Computed values

crystal & symmetry & system & method & remark & result \\
\hline
δ-elemental chromium & - & - & revTPSS & - & near-Fermi-level density of states (DOS, window half-width ≈ 0.4 eV) 0.800 states/eV per atom \\
NbSe2 & P63/mmc & Co substituting for Nb (site 2 of 2), 1 in 12 & r2SCAN meta-GGA & doubtful & M_tot per cell 3.893 Bohr magnetons \\